{"formula": "bare NiSi(010), in the setting Pnma, whose b is the shortest axis", "case": "surface Si atom (bonded to H, 4 Ni and Si; 0.1 Å above the adsorbate-free surface's top heavy atom) beside reacted H2S (split into SH (on Si) and H (on Si)), coverage 0.89 per nm²", "xc": "r2SCAN ΔSCF on r2SCAN+rVV10 geometries", "remark": "its lab check passed, but had no case like this; the thin slab distorts; the surface is metastable, as it has a lower form; other products may be lower", "core-level Si 2p3/2 binding energy (from the Fermi level, calibrated to one measured line) [eV]": 99.13, "core-level Si 2p3/2 binding-energy shift (relative to the substrate's own line) [eV]": -0.44, "initial-state part of the Si 2p3/2 shift (relative to the substrate's own line) [eV]": -0.54, "final-state (screening) part of the Si 2p3/2 shift (relative to the substrate's own line) [eV]": 0.10}
{"formula": "monoclinic gallium sesquioxide", "case": "Cu_Ga, charge -1, spin 1/2, on the Ga site with 6 O at a mean 2.00 Å, about C1 symmetry, nucleus: O with 3 Ga at 1.84 to 2.02 Å and 1 Cu at 2.21 Å, 2.21 Å from the atom with the most spin", "xc": "r2SCAN on HSE06 geometries", "remark": "in a test radical the isotropic part was over 25% off the all-electron value", "isotropic ¹⁷O hyperfine coupling a [MHz]": -11.8, "axial ¹⁷O hyperfine coupling b (A∥ = a + 2b) [MHz]": -4.95}
{"formula": "isolated Ga⁰–As⁰ atom pair", "case": "lowest electronic state found, relative to the separate atoms", "xc": "scalar-relativistic LDA", "remark": "not checked against measurements", "interaction energy (0.6 Å apart) [eV]": 893.4, "interaction energy (0.7 Å apart) [eV]": 524.1, "interaction energy (0.8 Å apart) [eV]": 294.5, "interaction energy (0.9 Å apart) [eV]": 169.0, "interaction energy (1 Å apart) [eV]": 100.6, "interaction energy (1.1 Å apart) [eV]": 61.40}
{"formula": "gas-phase reaction SiH3I → SiH2I + H", "xc": "PBE0-D3(BJ)", "remark": "not checked against measurements", "reaction enthalpy at 298 K [kJ/mol]": 355.2, "reaction entropy at 298 K and 1 bar [J/(mol K)]": 126}
{"formula": "amorphous In-Ga oxide (In:Ga = 1:1)", "case": "In atom (bonded to 5 O and 1 H; to 6 O without the defect; 2.02 Å from the defect) at an O vacancy holding two H (charge 0; as two H on metals; the missing O was bonded to 1 In and 2 Ga; nearest metals Ga at 1.9 Å, Ga at 2.0 Å, In at 2.2 Å, In at 3.5 Å and Ga at 3.7 Å)", "xc": "r2SCAN", "remark": "not checked against measurements; a learned potential made the glass; with the core hole its sign may differ", "initial-state In 1s binding-energy shift (relative to its element's mean in the defect-free film) [eV]": 0.08, "initial-state In 1s binding-energy shift (relative to the same atom without the defect) [eV]": 0.40}
{"formula": "a-InZnO (In:Zn = 1:3)", "case": "O atom (bonded to 1 In and 3 Zn; to 1 In and 4 Zn without the defect; 3.83 Å from the defect) at interstitial H (charge -1; as H on metal; nearest metals In at 2.0 Å, In at 2.1 Å, Zn at 2.4 Å, Zn at 2.6 Å and Zn at 2.7 Å)", "xc": "HSE06 on r2SCAN geometries", "remark": "such values missed their lab check; a learned potential made the glass; usually not the lowest form at this charge", "quadrupole coupling C_Q of ¹⁷O [MHz]": 2.12}
{"formula": "zinc-blende BP", "sg": "F-43m", "case": "W on B's site, charge -1, no free-carrier scattering", "xc": "PBEsol (partly with r2SCAN force constants) + T-matrix and Boltzmann transport", "remark": "the same calculation in r2SCAN missed its lab check on dopants that give free carriers; from a small supercell, whose images affect the defect strongly", "threshold defect concentration (lowering the lattice thermal conductivity at 300 K by 10%) [cm⁻³]": 9.4e+17, "threshold defect concentration (lowering the lattice thermal conductivity at 300 K by 50%) [cm⁻³]": 1.8e+19}
{"formula": "a free-standing (001) film of 4 cation layers cut from monoclinic (P21/c) Hf0.5Zr0.5O2", "case": "Hf and Zr in alternate planes, with 2 H2O taken up on each face per 27 Å² cell", "xc": "HSE06 on r2SCAN+rVV10 geometries", "remark": "not checked against measurements; sensitive to the arrangement of H", "magnitude of the difference between its faces' vacuum levels [eV]": 0.17, "change in ionisation energy from the bare film (from the bulk band edge, mean of both faces) [eV]": -1.40}